{"compound": "HfZr2SnO8", "space_group": "P-1", "method": "DFT (PBEsol)", "formation enthalpy [eV atom⁻¹]": -3.0}
{"compound": "Li4C2PN3", "space_group": "Amm2", "system": "(110) surface, 8.0 Å film", "method": "r2SCAN meta-GGA", "E_vac − E_CBM [eV]": 1.7}
{"compound": "HgSeTeZn", "space_group": "P3m1, No. 156", "system": "(11-20) slab, slab thickness = 8.6 Å", "method": "vdW-DF-cx", "remark": "doubtful: it includes the strain energy of another functional's geometry", "E_surf [J m⁻²]": 0.3}
{"compound": "CoCu4IrMoW", "space_group": "Amm2, No. 38", "method": "DFT (PBEsol)", "density of states within about 0.4 eV of the Fermi energy [states/eV per atom]": 0.901, "formation energy referenced to the Amm2 phases of WMoIrCo5 and WMoIrCu5 [meV/atom]": 38.00}
{"compound": "GaIn5Se6", "space_group": "Cm, No. 8", "system": "isolated sheet, 1L", "method": "DFT-LDA", "remark": "doubtful", "valence band maximum below the vacuum level [eV]": 5.8}
{"compound": "Mo2Se8TaW", "space_group": "Pmm2, No. 25", "system": "neutral tungsten-on-molybdenum antisite (W_{Mo}) (site 1 of 2), supercell of 24 atoms", "method": "PBE+D3(BJ)", "remark": "doubtful", "density of states within about 0.4 eV of the Fermi energy [states/eV per atom]": 0.266}
{"compound": "ordered W0.5Mo0.5Si2", "space_group": "C2/m, No. 12", "method": "DFT (PBE)", "formation enthalpy [eV atom⁻¹]": -0.4}
{"compound": "Bi3SbSe3Te3", "system": "isolated sheet", "method": "DFT (PBEsol)", "E_mix (reference: Bi3SbTe6 and Bi3SbSe6 sheets of the same type) [meV/atom]": 12.11}
{"compound": "Cu2In2SSe3", "space_group": "C2, No. 5", "method": "DFT-LDA", "length of lattice vector a [angstrom]": 12.67, "lattice constant b [angstrom]": 5.634, "unit-cell parameter c [angstrom]": 5.645, "lattice angle β of the conventional cell [deg]": 116.4}
{"compound": "YScO3 (yttrium scandate)", "space_group": "R3c, No. 161", "method": "MACE-MPA-0 (machine-learned potential)", "mean atomic volume [Å3/atom]": 13}
{"compound": "Al2NiRu", "system": "thin (110)-oriented layer, ~10 Å thick", "method": "DFT (PBE)", "workfunction [eV]": 4.9}
{"compound": "ZrN (zirconium nitride)", "system": "thin (10-10)-oriented layer, ca. 8 Å thick, outermost nitrogen exchanged for arsenic", "method": "DFT (PBE)", "workfunction [eV]": 4.8}
{"compound": "ordered MoAs0.5P0.5", "space_group": "Pmn21, No. 31", "system": "(1 0 0) slab, slab thickness = 8.3 Å", "method": "r2SCAN meta-GGA", "remark": "doubtful: it includes the strain energy of another functional's geometry", "E_surf [J m⁻²]": 1.9}
{"compound": "BiSb3Se2Te4", "space_group": "Cm", "system": "sheet, 1 layer", "method": "PBE+D3(BJ)", "cleavage energy Ecl [J m⁻²]": 0.4}
{"compound": "Au2O3 (gold(III) oxide)", "space_group": "Fdd2, No. 43", "system": "neutral oxygen vacancy (V_{O}) (3-fold site), supercell of 30 atoms", "method": "HSE06@PBE", "computed largest spacing between adjacent energy levels near the Fermi level [eV]": 1.469, "computed energy of the lowest unoccupied state relative to the highest occupied state [eV]": 1.469}
{"compound": "S4TaW", "space_group": "P-6m2, No. 187", "system": "neutral tungsten vacancy (V_{W}), supercell of 24 atoms", "method": "rVV10", "density of states within about 0.4 eV of the Fermi energy [states/eV per atom]": 0.641}